DFT results

One impact of a neutral 75 eV Ar atom on bare Mo(110) (incident along the normal, aimed at a point 0.1 Å from the middle of the widest gap between the top atoms, on a line that passes 1.56 Å from Mo at the top and 1.72 Å from Mo at the top, slab at 0 K, depths below the host's highest atom, negative above it) was studied in r2SCAN molecular dynamics (remark: one trajectory, not a mean), where its slab kinetic energy at 22.1 fs equals 3.14 eV, its slab kinetic energy at 26.4 fs equals 7.60 eV, its slab kinetic energy at 30.4 fs equals 19.13 eV, its slab kinetic energy at 68.8 fs equals 46.98 eV, its slab kinetic energy at 163.4 fs equals 23.21 eV and its slab kinetic energy at 225.9 fs equals 23.23 eV.
Within r2SCAN molecular dynamics, one impact of a neutral 50 eV Ar atom on Si(100)-(2×1), with one Cl on each dimer atom (incident at 55° from the normal, on a line that passes 0.91 Å from Cl 1.9 Å above the top and 1.65 Å from Si 1.2 Å below the top, slab at 0 K, depths below the host's highest atom, negative above it) (remark: one trajectory, not a mean) is found to have a slab kinetic energy at 344.4 fs of 13.32 eV, a slab kinetic energy at 386.4 fs of 14.79 eV and a slab kinetic energy at 596.4 fs of 7.86 eV.
Within r2SCAN molecular dynamics, one impact of a neutral 25 eV Ar atom on hydroxylated monoclinic HfO2(-111), with 2.3 terminal OH and 2.3 bridging OH per nm², after adding 3.1 HF per nm² (incident along the normal, aimed at a point 0.1 Å from the highest Hf atom, on a line that passes 0.69 Å from F 0.3 Å above the top and 0.10 Å from Hf 1.6 Å below the top, slab at 0 K, depths below the host's highest atom, negative above it) (remark: the total energy wasn't well conserved; one trajectory, not a mean) is found to have a slab kinetic energy at 1.2 fs of 0.00 eV, a slab kinetic energy at 7.1 fs of 0.00 eV, a slab kinetic energy at 13 fs of 0.06 eV, a slab kinetic energy at 20.4 fs of 3.55 eV, a slab kinetic energy at 29.8 fs of 12.13 eV and a slab kinetic energy at 42 fs of 11.38 eV.